DFT results

We ran PBEsol (partly with r²SCAN force constants) + T-matrix and Boltzmann transport on a Li atom occupying an Al lattice site (Li_Al) in zincblende AlAs (q = -2, defect density 1×10²⁰ cm⁻³, without phonon-carrier scattering) (remark: the same calculation in r2SCAN missed its lab check on dopants that give free carriers; the change in the bonds probably reaches beyond the atoms calculated) and found that its mean phonon-defect scattering rate from the mass change alone (0.5 THz) is 0.0014 ns⁻¹, its mean phonon-defect scattering rate from the mass change alone (1 THz) is 0.025 ns⁻¹, its mean phonon-defect scattering rate from the mass change alone (1.5 THz) is 0.15 ns⁻¹, its mean phonon-defect scattering rate from the mass change alone (2 THz) is 0.78 ns⁻¹, its mean phonon-defect scattering rate from the mass change alone (3 THz) is 6.9 ns⁻¹ and its mean phonon-defect scattering rate from the mass change alone (4 THz) is 9.4 ns⁻¹.
We ran r²SCAN + T-matrix and Boltzmann transport on a C atom occupying a Ga lattice site (C_Ga) in zincblende GaP (F-43m) (defect charge -1, C in a relaxed off-site position, scattering by free carriers excluded, 1e20 defects per cm³) (remark: this method missed its lab check on dopants that give free carriers) and found that its mean phonon-defect scattering rate from the mass change alone (0.5 THz) is 0.0061 ns⁻¹, its mean phonon-defect scattering rate from the mass change alone (1 THz) is 0.10 ns⁻¹, its mean phonon-defect scattering rate from the mass change alone (1.5 THz) is 0.54 ns⁻¹, its mean phonon-defect scattering rate from the mass change alone (2 THz) is 1.9 ns⁻¹ and its mean phonon-defect scattering rate from the mass change alone (3 THz) is 15 ns⁻¹.
We ran HSE06 (partly with r²SCAN force constants) + T-matrix and Boltzmann transport on La on Si's site in 3C-SiC (F-43m) (charge -1, no free-carrier scattering, 1e20 defects/cm³) (remark: the same calculation in r2SCAN missed its lab check on dopants that give free carriers; from a small supercell, whose images affect the defect strongly) and found that its mean phonon-defect scattering rate from the mass change alone (2 THz) is 1.4 ns⁻¹, its mean phonon-defect scattering rate from the mass change alone (3 THz) is 13 ns⁻¹, its mean phonon-defect scattering rate from the mass change alone (4 THz) is 120 ns⁻¹, its mean phonon-defect scattering rate from the mass change alone (6 THz) is 240 ns⁻¹, its mean phonon-defect scattering rate from the mass change alone (8 THz) is 75 ns⁻¹ and its mean phonon-defect scattering rate from the mass change alone (12 THz) is 61 ns⁻¹.
When Co on B's site in zinc-blende BP (F-43m) (charge +1, 1 unpaired electron, no free-carrier scattering, 1e20 defects/cm³) is calculated with PBEsol (partly with r²SCAN force constants) + T-matrix and Boltzmann transport (remark: the same calculation in r2SCAN missed its lab check on dopants that give free carriers; leaves out scattering by the defect's spin or reorientation; rough, as its spin state depends on the k-points), the mean phonon-defect scattering rate from the mass change alone (1.5 THz) is 0.10 ns⁻¹, the mean phonon-defect scattering rate from the mass change alone (2 THz) is 0.35 ns⁻¹, the mean phonon-defect scattering rate from the mass change alone (3 THz) is 2.4 ns⁻¹, the mean phonon-defect scattering rate from the mass change alone (4 THz) is 13 ns⁻¹, the mean phonon-defect scattering rate from the mass change alone (6 THz) is 170 ns⁻¹ and the mean phonon-defect scattering rate from the mass change alone (8 THz) is 73 ns⁻¹.